Computed values

HSE06 run on diamond (carbon), C_i–Be_C pair (remark: Be_C–C_i(0) has rearranged away from the named sites) finished: pair binding energy for neutral pair from neutral constituents (energy cost of separating the pair) = 6.25 eV
r²SCAN run on hexagonal Cu2MgLa [No. 194], (10-10) surface plane, top layer 2 Mg, then LaCu2 and, on the other side, top layer LaCu2, then LaCu2 finished: average surface energy of the two slab faces = 1.11 J/m2, tensile surface stress averaged over both faces and all in-plane directions = 1.4 N/m
r²SCAN run on MgZnO2 [P3m1], neutral Zn vacancy, Zn-rich finished: E_f = 6.46 eV
r²SCAN run on 4H-silicon carbide, Va_Si–Cl_C pair finished: trap level E_t − E_v (+2/+1) = 0.42 eV, trap level E_t − E_v (+1/0) = 1.15 eV, trap level E_t − E_v (0/-1) = 1.56 eV
r2SCAN with HSE06 band edges run on ZrO2 [P42/nmc], Rh on Zr's site (remark: further charges may be stable) finished: emission linewidth at 300 K for electron capture by the 0 charge state = 0.64 eV
r²SCAN run on beta-zirconium monosilicide, P at infinite dilution (remark: it replaces Si; with a chemical potential of -1.24 eV for the replaced atom) finished: ΔH_sol (elemental solute reference) = -1.48 eV
r²SCAN run on hexagonal BaLi4 [No. 194], (10-10) surface plane, top layer a half-occupied layer of Li, then Li, 4 Li, 2 Li, Ba, 2 Li, Ba, 2 Li, 4 Li, Li, 4 Li and 2 Ba finished: WF = 2.91 eV
r²SCAN run on trigonal PdCaTeO6 [No. 163], (10-10) surface plane, top layer Pd (out of PdTe), then a half-occupied layer of O, a half-occupied layer of O, Te (out of PdTe) and Ca2O4 finished: change in distance of the outermost Pd atoms from the slab midplane on relaxation = -0.20 angstrom
r²SCAN run on orthorhombic RhNiCoV [No. 47], (001) surface plane, top layer CoNi, then VRh finished: WF = 4.34 eV
DD-RSH-CAM run on tetragonal GaCd2AgSe4 [No. 121], N_Se (remark: further charges may be stable) finished: trap level E_t − E_v (0/-1) = 0.58 eV, trap depth E_c − E_t (0/-1) = 1.36 eV
r2SCAN with HSE06 band edges run on NASICON-type RbSn2P3O12, N_O, site 18f at 0.09 0.86 0.7, in the growth that favours it most finished: defect formation enthalpy with the Fermi energy at midgap = 2.69 eV
r2SCAN with HSE06 band edges run on orthorhombic ScY3O6 [No. 36], Sc_i (remark: further charges may be stable) finished: emission FWHM at 300 K for hole capture in charge state +2 = 0.62 eV
HSE06 run on tetragonal SnGa2MgAs4 [No. 121], Li_Mg finished: trap level E_t − E_v (0/-1) = 0.03 eV, trap depth E_c − E_t (0/-1) = 1.14 eV
HSE06 run on orthorhombic Mg3Rb4H10 [No. 64], (110) surface plane, top layer H, then Mg, from the bulk band edges finished: conduction band minimum below the vacuum level = 0.46 eV
r²SCAN run on rhombohedral PtZnF6 [No. 148], electron self-trapping finished: polaron stabilization energy = 1.02 eV, level position below the CBM = 2.30 eV, energy cost of the lattice distortion = 1.28 eV, migration barrier = 0.50 eV
r2SCAN+rVV10 with HSE06 band edges run on monoclinic Al2Cs3Sb3 [No. 11], Si_Al, in the growth that favours it most finished: formation energy E_f of the defect with charge +1 for a Fermi level at the top of the valence band = 0.16 eV